We ran rev-vdW-DF2//r2SCAN+rVV10 on the hydroxylated (0001) surface of α-Al<sub>2</sub>O<sub>3</sub>, carrying 15.3 bridging OH per nm², with 5.8 HCl per nm² adsorbed (1.37 nm² cell) and found that its shift of the vacuum level from the unmodified surface (against the potential deep in the slab) is 3.19 eV. When the rearranged bare (010) surface of β-Ga<sub>2</sub>O<sub>3</sub> after bromine replaces 2.9 oxygen atoms per square nanometer in a ratio of 2 Br to one O (1.37 nm² cell) is calculated with HSE06//r2SCAN+rVV10 (remark: a rebuilt layer, which a real surface needn't reach), the shift of the vacuum level from the unmodified surface (against the potential deep in the slab) is -0.25 eV. When hydroxylated wurtzite ZnO(0001), with 5.6 bridging OH per nm², after adsorbing 1.8 HCl per nm² (1.08 nm² cell) is calculated with r2SCAN+rVV10 (remark: a rebuilt layer, which a real surface needn't reach; the polar slab has an unscreened field), the shift of the vacuum level from the unmodified surface (against the potential deep in the slab) is 1.45 eV. When the AlN(0001) surface with 3/4 ML NH<sub>2</sub> and 1/4 ML NH<sub>3</sub> atop Al, after substitution of F for 3.0 NH<sub>2</sub> per nm² (1.00 nm² cell) is calculated with rev-vdW-DF2//r2SCAN+rVV10 (remark: the polar slab has an unscreened field), the shift of the vacuum level from the unmodified surface (against the potential deep in the slab) is 0.48 eV.